r2SCAN run on trigonal Hf₆CO₂ (#162) finished: net spin moment = 0.0 Bohr magnetons per atom
r2SCAN run on orthorhombic ZrRhSi (#62) finished: net spin moment = 0.0 Bohr magnetons per atom